| Crystal | Symmetry | Case | Theory | Remark | Result |
|---|---|---|---|---|---|
| hydroxylated (-111) surface of monoclinic HfO₂ with 2.3 terminal and 2.3 bridging OH groups per nm² | - | surface O atom (bonded to 3 Hf, and to Mo of the adsorbate; 1.5 Å below the adsorbate-free surface's top heavy atom) beside the adsorbed product of the step O-MoO2Cl* + H2O → O-MoO2(OH)* + HCl (earlier: MoO2Cl2 binds at O-H and loses Cl as HCl), θ = 0.76 nm⁻² | r2SCAN ΔSCF on r2SCAN+rVV10 geometries | its lab check passed, but had no case like this; the product may have lower forms | O 1s XPS peak position on a binding-energy scale zeroed at the adsorbate-free surface's vacuum level and calibrated with one measured line 535.25 eV; O 1s BE shift from the substrate signal 0.05 eV; initial-state component of the O 1s binding energy shift with respect to the substrate line -0.03 eV; final-state contribution to the O 1s core-level shift relative to the substrate peak 0.08 eV |
| molecular O₂ trapped interstitially in an amorphous In/Ga/Zn oxide, In:Ga:Zn = 1:4:1 | - | site next to a void, relaxing at q = 0 to triplet O₂ with no O–metal bonds, Fermi level at the CBM, referenced to gas-phase O₂ | HSE06 (relaxed in HSE06) | a learned potential made the glass; not checked against measurements, and a related check on crystals missed; without dispersion; one site in one model | E^f (q = 0) 0.56 eV; E^f (q = -1) 0.42 eV; E^f (q = -2) -0.22 eV |
| oxygen vacancy in amorphous mixed In–Ga oxide, metal ratio In:Ga = 1:5 | - | 180-atom supercell, sample 8, EF at the CBM, referenced to ½O₂ | HISS | a learned potential made the glass; not checked against measurements | combined formation (lowest) and long-range migration energy, E_f + Eb, in the +2 charge state 5.13 eV |
| orthorhombic titanium ruthenium germanide (TiRuGe) | Ima2, no. 46 | r²SCAN meta-GGA geometry, axes labelled b, a, c from longest to shortest | DFT-r2SCAN | - | G/A (ballistic) across (001) 0.134 ×10¹⁵ S/m²; G/A (ballistic) across (100) 0.246 ×10¹⁵ S/m²; G/A (ballistic) across (010) 0.100 ×10¹⁵ S/m²; G/A (ballistic) across (110) 0.225 ×10¹⁵ S/m²; G/A (ballistic) across (101) 0.199 ×10¹⁵ S/m²; G/A (ballistic) across (011) 0.134 ×10¹⁵ S/m² |